First-principles data

PtBa6Te8 in Fm-3m, #225 / r²SCAN+rVV10 / calculated Eg 0.94 eV